Calculated properties

Q: What does r2SCAN give for Mo₂SmCsO₈ (P-3m1, trigonal)?
A: The density-of-states mass of conduction electrons is 2.5 m₀, the 300 K effective density of conduction-band states NC is 9.9e+19 per cm³, the energy separation to the next conduction band is 0.00 eV, the hole effective mass mh* is 5.0 m₀, the hole DOS mass mdh is 12 m₀ and the VB effective density of states at 300 K is 1.1e+21 per cm³.

Q: What does r2SCAN give for NiLaN₃ (C2/m, monoclinic)?
A: The density-of-states mass of conduction electrons is 3.1 m₀, the 300 K effective density of conduction-band states NC is 1.3e+20 per cm³, the energy separation to the next conduction band is 0.08 eV, the hole effective mass mh* is 0.89 m₀, the hole DOS mass mdh is 1.2 m₀ and the VB effective density of states at 300 K is 3.5e+19 per cm³.

Task: estimate the r2SCAN result for La₂OS₂ (Cmc2₁, orthorhombic).
Answer: density-of-states mass of conduction electrons 0.70 m₀, 300 K effective density of conduction-band states NC 1.5e+19 per cm³, energy separation to the next conduction band 0.76 eV, hole effective mass mh* 2.3 m₀, hole DOS mass mdh 6.8 m₀ and VB effective density of states at 300 K 4.5e+20 per cm³

Q: What does r2SCAN+rVV10 give for Sn₃Ba₂S₈ (C2/m, monoclinic)?
A: The density-of-states mass of conduction electrons is 0.37 m₀, the 300 K effective density of conduction-band states NC is 5.7e+18 per cm³, the energy separation to the next conduction band is 0.53 eV, the hole effective mass mh* is 2.5 m₀, the hole DOS mass mdh is 7.3 m₀ and the VB effective density of states at 300 K is 5e+20 per cm³.